Simulation summary

When cubic Ho$_4$Sb$_3$Te (#221) is calculated with DFT (r2SCAN), the 300 K resistivity of 8-nm-wide square nanowires calculated with the r²SCAN functional is 41.3 μΩ·cm.

When orthorhombic Zr$_3$InN (#63) is calculated with DFT (r2SCAN), the 300 K resistivity of 8-nm-wide square nanowires calculated with the r²SCAN functional is 24.1 μΩ·cm.

When hexagonal WC (P-6m2) is calculated with DFT (r2SCAN), the 300 K resistivity of 8-nm-wide square nanowires calculated with the r²SCAN functional is 39.6 μΩ·cm.

We ran DFT (r2SCAN) on hexagonal Pd$_2$Ge and found that its 300 K resistivity of 8-nm-wide square nanowires calculated with the r²SCAN functional is 29.6 μΩ·cm.